Computed values

amorphous InGaZnO4, O atom (bonded to 2 In, 1 Ga and 1 Zn; 3.39 Å from the defect) (the lower in coupling of 2 such) at an O vacancy (charge 0; the missing O was bonded to 1 In, 1 Ga and 2 Zn; nearest metals In at 1.7 Å, Zn at 1.9 Å, Zn at 2.1 Å, Ga at 2.6 Å and In at 3.3 Å) by LAK on r²SCAN geometries (remark: such values missed their lab check; a learned potential made the glass) -> nuclear quadrupole coupling constant C_Q of ¹⁷O -2.64 MHz